GaAlB2N4 [#1], P1 order with 54% unlike pairs / PET-MAD-S 1.6 (machine-learned potential) / energy relative to the Cm order with 54% unlike pairs: -56.25 meV/atom
InAl2GaAs3Sb [#1], P1 order with 58% unlike pairs / PBEsol (remark: doubtful: it relaxed to a cell whose proportions differ from the given one's by over 8%) / energy relative to the Cm order with 54% unlike pairs: 0.423 meV/atom